Calculated properties

With r2SCAN, we obtain for a beryllium-on-chromium substitution (BeCr) in chromium gallium carbide MAX phase (space group P63/mmc, hexagonal) (1 out of 16) (remark: doubtful) an energy of substitution of -1.55 eV.
Calculations on Ga5In2GeP2Sb6 (space group Cm, monoclinic) (pair in the middle configuration) with r2SCAN yield a lattice constant a of 12.27 angstrom, a b-axis lattice constant of 17.16 angstrom, a lattice parameter c of 10.44 angstrom and a minimum distance between the two germanium atoms of 4.971 angstrom.